DFT results

amorphous InGaZnO4 of low density (5.53 g/cm³), In atom (bonded to 5 O at 2.10 to 2.22 Å), defect-free, quenched sample 8; r2SCAN meta-GGA (remark: such values missed their lab check, which had only other elements; a learned potential made the glass); ¹¹⁵In NMR quadrupolar coupling parameter C_Q: -149 MHz; EFG asymmetry parameter η: 0.56
amorphous In-Ga-Zn oxide (In:Ga:Zn = 10:1:1), In atom (bonded to 5 O; 3.22 Å from the defect) at an O vacancy holding one H (charge -1; as H on metal; the missing O was bonded to 4 In; nearest metals In at 2.2 Å, In at 2.4 Å, In at 2.5 Å, In at 2.6 Å and In at 2.6 Å); r2SCAN meta-GGA (remark: such values missed their lab check, which had only other elements; a learned potential made the glass; it may ionize in a larger cell; metals trap two of the electrons, and in HSE06 such forms are almost never as stable as charge +1); ¹¹⁵In NMR quadrupolar coupling parameter C_Q: 376 MHz; EFG asymmetry parameter η: 0.20
amorphous mixed oxide of indium, gallium and zinc in the atomic proportions 2:1:1, In atom (bonded to 7 O; to 6 O without the defect; 2.64 Å from the defect) at interstitial H (charge -1; as a hydroxyl; nearest metals Ga at 2.4 Å, In at 2.5 Å, In at 2.6 Å, Zn at 2.7 Å and In at 3.0 Å); r2SCAN meta-GGA (remark: such values missed their lab check, which had only other elements; a learned potential made the glass; it may ionize in a larger cell; metals trap two of the electrons, and in HSE06 such forms are almost never as stable as charge +1); ¹¹⁵In NMR quadrupolar coupling parameter C_Q: 145 MHz; EFG asymmetry parameter η: 0.49
amorphous In-Zn oxide (In:Zn = 5:1), In atom (bonded to 5 O at 2.04 to 2.27 Å), defect-free, quenched sample 1; LAK on r2SCAN geometries (remark: such values missed their lab check, which had only other elements; a learned potential made the glass); ¹¹⁵In NMR quadrupolar coupling parameter C_Q: 274 MHz
amorphous In-Ga-Zn oxide (In:Ga:Zn = 3:2:1), In atom (bonded to 5 O; 3.31 Å from the defect) at an O vacancy (charge +2; the missing O was bonded to 2 In, 1 Ga and 1 Zn; nearest metals Zn at 2.5 Å, In at 2.8 Å, Ga at 2.8 Å, In at 3.3 Å and In at 3.5 Å); HSE06 on r2SCAN geometries (remark: such values missed their lab check, which had only other elements; a learned potential made the glass; includes a lasting rearrangement of the glass); ¹¹⁵In NMR quadrupolar coupling parameter C_Q: 212 MHz
amorphous In-Ga-O with In:Ga = 1:5, In atom (bonded to 6 O; 3.97 Å from the defect) at an O vacancy holding one H (charge +1; as H on metal; the missing O was bonded to 3 Ga; nearest metals Ga at 1.9 Å, Ga at 2.1 Å, Ga at 2.3 Å, In at 3.0 Å and Ga at 3.4 Å); LAK on r2SCAN geometries (remark: such values missed their lab check, which had only other elements; a learned potential made the glass); ¹¹⁵In NMR quadrupolar coupling parameter C_Q: -200 MHz
amorphous In-Ga-O with In:Ga = 1:1, In atom (bonded to 6 O at 2.17 to 2.24 Å), defect-free, quenched sample 3; LAK on r2SCAN geometries (remark: such values missed their lab check, which had only other elements; a learned potential made the glass; the sign means little, as η is near 1); ¹¹⁵In NMR quadrupolar coupling parameter C_Q: -141 MHz
amorphous mixed oxide of indium, gallium and zinc in the atomic proportions 5:1:3, In atom (bonded to 6 O; 3.74 Å from the defect) at an O vacancy (charge +2; the missing O was bonded to 4 In; nearest metals In at 2.1 Å, In at 2.4 Å, In at 2.5 Å, In at 2.6 Å and Zn at 3.7 Å); LAK on r2SCAN geometries (remark: such values missed their lab check, which had only other elements; a learned potential made the glass); ¹¹⁵In NMR quadrupolar coupling parameter C_Q: -72 MHz
amorphous In2O3, In atom (bonded to 5 O at 2.05 to 2.44 Å), defect-free, quenched sample 4; r2SCAN with semicore states (remark: such values missed their lab check, which had only other elements; a learned potential made the glass); ¹¹⁵In NMR quadrupolar coupling parameter C_Q: 157 MHz
amorphous In-Zn oxide (In:Zn = 1:3), In atom (bonded to 6 O at 2.13 to 2.32 Å), defect-free, quenched sample 2; LAK on r2SCAN geometries (remark: such values missed their lab check, which had only other elements; a learned potential made the glass); ¹¹⁵In NMR quadrupolar coupling parameter C_Q: 125 MHz
amorphous mixed oxide of indium, gallium and zinc in the atomic proportions 4:1:1, In atom (bonded to 5 O; 2.57 Å from the defect) at an O vacancy (charge +2; the missing O was bonded to 4 In; nearest metals In at 2.3 Å, In at 2.3 Å, In at 2.5 Å, In at 2.6 Å and Ga at 3.7 Å); r2SCAN meta-GGA (remark: such values missed their lab check, which had only other elements; a learned potential made the glass); ¹¹⁵In NMR quadrupolar coupling parameter C_Q: 275 MHz; EFG asymmetry parameter η: 0.80
amorphous mixed oxide of indium, gallium and zinc in the atomic proportions 3:1:2, In atom (bonded to 6 O; to 5 O without the defect; 3.77 Å from the defect) at interstitial H (charge +1; as a hydroxyl; nearest metals In at 2.6 Å, In at 2.7 Å, Ga at 2.9 Å, In at 3.0 Å and Ga at 3.1 Å); r2SCAN meta-GGA (remark: such values missed their lab check, which had only other elements; a learned potential made the glass); ¹¹⁵In NMR quadrupolar coupling parameter C_Q: -420 MHz; EFG asymmetry parameter η: 0.29
amorphous mixed oxide of indium, gallium and zinc in the atomic proportions 4:2:3, In atom (neighbours O at 2.06, 2.06 and 2.11 Å; H at 1.73 Å; nearest metal Zn at 3.17 Å; 1.73 Å from the defect) at an O vacancy holding two H (charge 0; as two H on metals; the missing O was bonded to 4 In; nearest metals In at 2.1 Å, In at 2.2 Å, In at 2.6 Å, In at 2.6 Å and In at 3.3 Å); r2SCAN meta-GGA (remark: such values missed their lab check, which had only other elements; a learned potential made the glass; the sign means little, as η is near 1); ¹¹⁵In NMR quadrupolar coupling parameter C_Q: 305 MHz; EFG asymmetry parameter η: 0.93
amorphous mixed oxide of indium, gallium and zinc in the atomic proportions 2:1:2, In atom (bonded to 5 O; 3.67 Å from the defect) at an O vacancy (charge +2; the missing O was bonded to 1 In, 1 Ga and 1 Zn; nearest metals Zn at 2.3 Å, Ga at 2.7 Å, In at 3.0 Å, In at 3.1 Å and Ga at 3.4 Å); HSE06 on r2SCAN geometries (remark: such values missed their lab check, which had only other elements; a learned potential made the glass); ¹¹⁵In NMR quadrupolar coupling parameter C_Q: 291 MHz
amorphous mixed oxide of indium, gallium and zinc in the atomic proportions 1:3:2, In atom (bonded to 6 O; 3.53 Å from the defect) at an O vacancy holding one H (charge -1; as H on metal; the missing O was bonded to 1 In and 2 Ga; nearest metals Ga at 1.5 Å, Ga at 1.7 Å, In at 2.7 Å, Zn at 3.1 Å and In at 3.5 Å); r2SCAN meta-GGA (remark: such values missed their lab check, which had only other elements; a learned potential made the glass; metals trap two of the electrons, and in HSE06 such forms are almost never as stable as charge +1); ¹¹⁵In NMR quadrupolar coupling parameter C_Q: 99 MHz; EFG asymmetry parameter η: 0.17
amorphous In-Zn-O with In:Zn = 1:2, In atom (bonded to 6 O; 3.40 Å from the defect) at interstitial H (charge -1; as a hydroxyl; nearest metals Zn at 2.3 Å, Zn at 2.4 Å, Zn at 2.5 Å, In at 2.8 Å and Zn at 3.0 Å); r2SCAN meta-GGA (remark: such values missed their lab check, which had only other elements; a learned potential made the glass; metals trap two of the electrons, and in HSE06 such forms are almost never as stable as charge +1); ¹¹⁵In NMR quadrupolar coupling parameter C_Q: 266 MHz; EFG asymmetry parameter η: 0.56
amorphous In-Ga-O with In:Ga = 2:1, In atom (bonded to 7 O at 2.11 to 2.64 Å), defect-free, quenched sample 2; HSE06 on r2SCAN geometries (remark: such values missed their lab check, which had only other elements; a learned potential made the glass); ¹¹⁵In NMR quadrupolar coupling parameter C_Q: -185 MHz
amorphous In-Ga-O with In:Ga = 3:1, In atom (bonded to 6 O at 2.12 to 2.30 Å), defect-free, quenched sample 1; HSE06 on r2SCAN geometries (remark: such values missed their lab check, which had only other elements; a learned potential made the glass); ¹¹⁵In NMR quadrupolar coupling parameter C_Q: -125 MHz
amorphous In-Zn oxide (In:Zn = 1:1), In atom (bonded to 5 O; to 4 O without the defect; 2.63 Å from the defect) at interstitial H (charge -1; as a hydroxyl; nearest metals In at 2.6 Å, In at 2.7 Å, In at 2.7 Å, Zn at 2.9 Å and Zn at 3.1 Å); LAK on r2SCAN geometries (remark: such values missed their lab check, which had only other elements; a learned potential made the glass; metals trap two of the electrons, and in HSE06 such forms are almost never as stable as charge +1; includes a lasting rearrangement of the glass); ¹¹⁵In NMR quadrupolar coupling parameter C_Q: -286 MHz
amorphous In-Ga-Zn oxide (In:Ga:Zn = 2:2:1), In atom (bonded to 5 O; 3.07 Å from the defect) at interstitial H (charge +1; as a hydroxyl; nearest metals In at 2.4 Å, In at 2.6 Å, Ga at 2.7 Å, In at 3.1 Å and In at 3.3 Å); HSE06 on r2SCAN geometries (remark: such values missed their lab check, which had only other elements; a learned potential made the glass; includes a lasting rearrangement of the glass); ¹¹⁵In NMR quadrupolar coupling parameter C_Q: -190 MHz
amorphous mixed oxide of indium, gallium and zinc in the atomic proportions 1:2:1, In atom (with a share of the trapped electrons; neighbours O at 2.12, 2.15, 2.19 and 2.29 Å; nearest metal Ga at 2.53 Å; 1.76 Å from the defect) at an O vacancy holding one H (charge -1; as H on metal; the missing O was bonded to 1 In, 2 Ga and 1 Zn; nearest metals Ga at 1.6 Å, In at 1.8 Å, Ga at 2.1 Å, Zn at 2.6 Å and Zn at 3.6 Å); HSE06 on r2SCAN geometries (remark: such values missed their lab check, which had only other elements; a learned potential made the glass; metals trap two of the electrons, and in HSE06 such forms are almost never as stable as charge +1); ¹¹⁵In NMR quadrupolar coupling parameter C_Q: -278 MHz; EFG asymmetry parameter η: 0.75
amorphous mixed oxide of indium, gallium and zinc in the atomic proportions 2:3:1, In atom (bonded to 5 O; 3.75 Å from the defect) at an O vacancy holding one H (charge -1; as H on metal; the missing O was bonded to 1 In and 2 Ga; nearest metals Ga at 2.0 Å, In at 2.1 Å, Ga at 2.2 Å, Ga at 2.6 Å and Ga at 3.4 Å); HSE06 on r2SCAN geometries (remark: such values missed their lab check, which had only other elements; a learned potential made the glass; it may ionize in a larger cell; metals trap two of the electrons, and in HSE06 such forms are almost never as stable as charge +1); ¹¹⁵In NMR quadrupolar coupling parameter C_Q: 245 MHz
amorphous mixed oxide of indium, gallium and zinc in the atomic proportions 5:1:6, In atom (bonded to 5 O at 2.03 to 2.21 Å), defect-free, quenched sample 4; HSE06 on r2SCAN geometries (remark: such values missed their lab check, which had only other elements; a learned potential made the glass); ¹¹⁵In NMR quadrupolar coupling parameter C_Q: 402 MHz
amorphous In-Zn oxide (In:Zn = 2:1), In atom (bonded to 6 O; 3.52 Å from the defect) at an O vacancy holding two H (charge 0; as two H on metals; the missing O was bonded to 4 In; nearest metals In at 2.1 Å, In at 2.2 Å, In at 2.7 Å, In at 3.0 Å and In at 3.5 Å); HSE06 on r2SCAN geometries (remark: such values missed their lab check, which had only other elements; a learned potential made the glass; the structure isn't a minimum in HSE06); ¹¹⁵In NMR quadrupolar coupling parameter C_Q: -244 MHz